Simulation summary

Crystal & Space group & System & Method & Result & experiment \\
\hline
LiCuIn2Te4 & I-42m & - & PET-OMat-S (machine-learned potential) & atomic volume 32.4 Å^3/atom & - \\
Cs3Au2Br & P4/mmm & - & HLE16 & harmonic mean of the directional hole effective masses 0.635 m₀ & - \\
RbScMnCl6 & P312 & - & PBEsol+DMFT & largest persistent d-electron local moment in the paramagnet 4.874 μB; maximum short-time (τ = 0) d-shell moment 4.886 μB & - \\
In4GaSb5 & Imm2 & +2.4% biaxial strain in the (001) plane, other dimensions held & r2SCAN meta-GGA & calculated band-gap energy 0.00 eV & unstrained Ga0.2In0.8Sb (alloy, F-43m): band gap = 0.23 eV (polycrystal, 300 K, electrical and optical) \\
Ca2La4CoNi3 & Cm & under biaxial strain of +2% in the (001) plane & HSE12s & calculated band-gap energy 0.00 eV & - \\
Sn2NbTe6 & C2/m & - & HSE03+SOC & N(E) within ~0.2 eV of EF 0.465 states/eV per atom & - \\
Mg3Sb2 (magnesium antimonide) & P-3m1 & uniaxial [0001] strain of +1.5% & DFT (PBEsol) & strain energy 1.278 meV atom⁻¹; stress along the uniaxial loading direction (positive for tension) 1.067 GPa & - \\
Cu2CdSiSe4 & Pmn21 & +3% uniaxial strain along [010], other dimensions held & M08-SO & calculated minimum vertical band gap 3.636 eV & - \\